DFT results

We ran HSE06 on tetragonal CaCuTeF (P4/nmm, tetragonal) ((001) in-plane biaxial strain of -1.5%) and found that its a is 4.023 Å, its cell length c is 9.322 Å, its mass density is 5.507 g/cc, its average nearest-neighbor distance ⟨dNN⟩ is 2.518 Å, its smallest first-neighbour distance of tellurium is 2.659 Å and its longest Te–X distance (X = first-shell neighbor) is 2.659 Å. When TiPt2Al (Fm-3m) is calculated with r²SCAN, the lowest ω_opt(Γ) (< 0 if imaginary) is -51.18 cm-1. When tetrataenite (NiFe) ((110) in-plane biaxial strain of +1%) is calculated with LAK, the calculated band gap is 0.00 eV. When orthorhombic Ga₂SiO₅ (Pnnm, orthorhombic) is calculated with PBEsol, the ΔEf is -2.27 eV per atom. When MgTiSe3 (R-3) is calculated with PBEsol+SOC, the atomic volume is 21.7 Å^3/atom. When NiAu5 (Cmmm) is calculated with AM05, the ΔEf is 0.07 eV per atom. When orthorhombic ordered Hf₀.₅Zr₀.₅B₂ (Pmmm, orthorhombic) is calculated with r²SCAN, the atomic volume is 10.1 Å^3/atom. We ran LDA on trigonal ordered AlP₀.₅As₀.₅ (P3m1, trigonal) (+3% [0001] uniaxial strain) and found that its strain energy per atom is 8.595 meV atom⁻¹ and its axial stress under uniaxial loading (tensile positive) is 4.361 GPa. We ran rVV10 on rhombohedral ordered ZnSi₀.₅Ge₀.₅Se₃ (R3, rhombohedral) (-1.5% [0001] uniaxial strain) and found that its strain energy per atom is 0.614 meV atom⁻¹ and its axial stress under uniaxial loading (tensile positive) is -0.574 GPa. We ran PET-OMAD-S+D3(BJ) (machine-learned potential) on In2AlP2As (I-4m2) (+1.6% biaxial strain in the (001) plane, other dimensions held) and found that its lowest ω_opt(Γ) (< 0 if imaginary) is 53.79 cm-1. When TaB (Cmcm) (+0.8% biaxial strain in the (001) plane) is calculated with r²SCAN, the calculated band gap is 0.00 eV. When unstrained TaB (Cmcm) is measured, the band gap is 0 eV (a metal, no gap). When Nb2W5 (R-3m) (-0.5% biaxial strain in the (0001) plane) is calculated with PBEsol, the lowest ω_opt(Γ) (< 0 if imaginary) is 140.2 cm-1. When HfCu4ZnAl2 (P4/mmm) is calculated with PBEsol, the electronic density of states near the Fermi level (within about 0.2 eV) is 0.309 states/eV per atom, the arithmetic mean of the Voigt and Reuss shear moduli is 60.62 GPa, the E_VRH is 158.4 GPa, the elastic stiffness coefficient c11 is 233.5 GPa, the elastic stiffness coefficient c12 is 61.60 GPa and the elastic stiffness coefficient c13 is 114.8 GPa. We ran r²SCAN on tetragonal BaIr₂Sb₂ (I4/mmm, tetragonal) and found that its ρ(300 K) is 54.1 μΩ-cm. When Y3ZnNiCuAl3 (P-6) is calculated with r²SCAN, the phonon contribution to the basal-plane electrical resistivity at 300 K is 44.75 μΩ-cm, the c-axis resistivity due to electron-phonon scattering at 300 K is 34.61 μΩ-cm, the electron-phonon coupling strength λ is 0.425 and the electronic MFP λe (T = 300 K) is 4.391 nm. When Li2BaBiP (I4mm) is calculated with MS-PBEl, the electronic density of states near the Fermi level (within about 0.2 eV) is 0.101 states/eV per atom. We ran HSE06 on MgAgNiAl (F-43m) and found that its elastic stiffness coefficient c44 is 56.46 GPa, its Poisson's ratio (Hill) is 0.331, its aggregate compressional wave velocity VP is 5.074 km/s, its vt (polycrystal) is 2.548 km/s and its Debye temperature from elastic constants is 346.2 K. We ran HISS on orthorhombic KInSe (Cmcm, orthorhombic) and found that its atomic volume is 31.3 Å^3/atom. When monoclinic AgHgBi₂As₂ (Pm, monoclinic) is calculated with PET-OMat-S (machine-learned potential), the K0 is 35 GPa. When trigonal MgCd₂SeTe₂ (P3m1, trigonal) is calculated with LDA, the average electron effective mass is 0.09 m_0. When trigonal Pb₂ZnI₆ (P3̄1m, trigonal) is calculated with rVV10, the elastic stiffness coefficient c13 is 10.47 GPa, the elastic stiffness coefficient c33 is 23.42 GPa, the elastic stiffness coefficient c44 is 4.78 GPa and the Poisson's ratio (Hill) is 0.327. When cubic ScTiMo₄ (F4̄3m, cubic) (using the ScHfMo₄ cell parameters) is calculated with SCAN, the electronic density of states near the Fermi level (within about 0.2 eV) is 0.791 states/eV per atom. We ran LDA on monoclinic KSnFI₂ (P2₁/m, monoclinic) ((001) in-plane biaxial strain of +1.5%) and found that its atomic volume is 29.7 Å^3/atom. We ran BEEF-vdW on Cu2In3 (P-3m1) and found that its K0 is 49 GPa.